Simulation summary

| crystal | symmetry | theory | remark | result |
|---|---|---|---|---|
| CuNiCo | P3m1, no. 156 | MACE-MPA-0 (machine-learned potential) | - | mean atomic volume 11.3 Å^3/atom |
| ZrSiC2 | P3m1, no. 156 | DFT (PBE) | doubtful: it includes the strain energy of another functional's geometry | enthalpy of formation -0.05 eV/atom |
| HfZr3Si3Ge | Pm | PET-OMat-S (machine-learned potential) | - | lowest ω_opt(Γ) (< 0 if imaginary) 112.7 cm^-1 |
| La2Si3O9 | P63/m | MACE-MPA-0 (machine-learned potential) | - | mean atomic volume 14.8 Å^3/atom |